{"formula": "cubic AlIr", "sg": "Pm-3m", "case": "substitutional Ni on the Ir site", "xc": "PBEsol", "remark": "it's magnetic in only some functionals", "local magnetic moment of the Ni defect atom, positive when parallel to the cell's total moment [Bohr magnetons]": 0.00}